Calculated properties

A neutral P-on-As antisite (site 2 of 5) in InAl7PAs7 (Cm) (32-atom cell, from the pure elements) was studied in r²SCAN, where its formation energy E$_f$ equals -0.2 eV.
Neutral antisite zinc on the palladium sublattice in SrPd$_2$Zn (C2/m) (36-atom cell, chemical potentials of the pure elements) was studied in vdW-DF2 (remark: doubtful: it includes the strain energy of another functional's geometry), where its formation energy E$_f$ equals 0.9 eV.
A neutral Pt vacancy in MgPtNiAl (F-43m) (32-atom cell, from the pure elements) was studied in LDA, where its formation energy E$_f$ equals 1.8 eV.
Within PET-OMat-S (machine-learned potential), a neutral Cu vacancy in CuZnBi (F-43m) (24-atom cell, from the pure elements) is found to have a formation energy E$_f$ of -0.3 eV.
Neutral antisite indium on the tellurium sublattice in AgIn$_3$Sb$_2$Te$_2$ (P$\bar{4}$m2) (32-atom cell, chemical potentials of the pure elements) was studied in r²SCAN, where its formation energy E$_f$ equals 1.9 eV.
Within GGA-PBEsol, a neutral La vacancy (12-fold site) in La2Al2Ge (Cmcm) (30-atom cell, from the pure elements) is found to have a formation energy E$_f$ of 3.8 eV.
A neutral Po vacancy (5-fold site) in CaLu2Po4 (P2/m) (28-atom cell, from the pure elements) was studied in BEEF-vdW (remark: doubtful: it includes the strain energy of another functional's geometry), where its formation energy E$_f$ equals 3.4 eV.
Within SCAN+rVV10, v_W[0] (site 2 of 2) in ReS8VW2 (Pmm2, no. 25) (supercell size: 24 atoms, reference: pure elements) (remark: doubtful: it includes the strain energy of another functional's geometry) is found to have a formation energy E$_f$ of 6.4 eV.
Neutral antisite tellurium on the selenium sublattice (site 1 of 2) in Zn$_3$Se$_2$Te (P3m1) (24-atom cell, chemical potentials of the pure elements) was studied in HSE06 (remark: doubtful: it includes the strain energy of another functional's geometry), where its formation energy E$_f$ equals 0.6 eV.
Within r²SCAN, a neutral vacancy on the carbon sublattice (next to 6 Mo) in NbMo$_3$Al$_2$C$_2$ (P3m1) (32-atom cell, chemical potentials of the pure elements) is found to have a formation energy E$_f$ of 0.3 eV.
Neutral hydrogen at an interstitial site in PbSnSTe (P$\bar{1}$) (32-atom cell, chemical potentials of the pure elements) was studied in r²SCAN (remark: doubtful), where its formation energy E$_f$ equals 1.1 eV.
Neutral antisite ruthenium on the tin sublattice in TiRuIrSn (I$\bar{4}$m2) (32-atom cell, chemical potentials of the pure elements) was studied in GGA-PBEsol, where its formation energy E$_f$ equals 1.3 eV.
A neutral vacancy on the tungsten sublattice (site 3 of 3) in W$_2$MoN$_3$ (P1) (36-atom cell, chemical potentials of the pure elements) was studied in MS-B86bl (remark: doubtful: it includes the strain energy of another functional's geometry), where its formation energy E$_f$ equals -2.3 eV.
A neutral vacancy on the aluminum sublattice (site 3 of 3) in AgAl$_6$ (R$\bar{3}$m) (Ag-rich limit, 28-atom supercell) was studied in r²SCAN (remark: doubtful), where its formation energy E$_f$ equals 0.9 eV.
A neutral Sc vacancy in MgScCo4B4 (P4/mmm) (40-atom cell, from the pure elements) was studied in PET-OMat-S (machine-learned potential), where its formation energy E$_f$ equals 4.5 eV.
Neutral antisite aluminum on the nickel sublattice in ScNi$_2$Al$_3$ (P6$_3$/mmc) (48-atom cell, chemical potentials of the pure elements) was studied in PET-OMat-S (machine-learned potential), where its formation energy E$_f$ equals 0.8 eV.
A neutral vacancy on the scandium sublattice in scandium tantalate (P2/m) (24-atom cell, chemical potentials of the pure elements) was studied in rVV10, where its formation energy E$_f$ equals 13.0 eV.
A neutral vacancy on the hafnium sublattice in HfZr$_2$N (Cmc2$_1$) (32-atom cell, chemical potentials of the pure elements) was studied in GGA-PBEsol, where its formation energy E$_f$ equals 3.9 eV.
Within GGA-PBEsol, a neutral vacancy on the hafnium sublattice (site 1 of 2) in Hf$_3$Si (I4/mmm) (Hf-rich limit, 36-atom supercell) is found to have a formation energy E$_f$ of 1.6 eV.
Within GGA-PBEsol, neutral interstitial silicon in Y$_3$NiIn$_3$Si$_2$ (P31m) (27-atom cell, chemical potentials of the pure elements) is found to have a formation energy E$_f$ of 2.5 eV.
Neutral interstitial calcium in Ca$_2$Pt$_4$GaSn$_3$ (P$\bar{4}$m2) (30-atom cell, chemical potentials of the pure elements) was studied in r2SCAN+SOC (remark: doubtful: it includes the strain energy of another functional's geometry), where its formation energy E$_f$ equals 1.3 eV.
A neutral vacancy on the bismuth sublattice in TmBi$_2$O$_4$Cl (P4/mmm) (32-atom cell, chemical potentials of the pure elements) was studied in MACE-MPA-0 (machine-learned potential), where its formation energy E$_f$ equals 5.6 eV.
A neutral Ti vacancy (site 1 of 3) in TiWCN (P3) (36-atom cell, from the pure elements) was studied in r2SCAN+D3(BJ)-ATM+SOC (remark: doubtful: it includes the strain energy of another functional's geometry), where its formation energy E$_f$ equals 7.1 eV.
Within GGA-PBEsol, a neutral Zn-on-Te antisite (next to 3 Mg and 1 Zn) in MgZn2SeTe2 (P3m1) (24-atom cell, from the pure elements) is found to have a formation energy E$_f$ of 3.4 eV.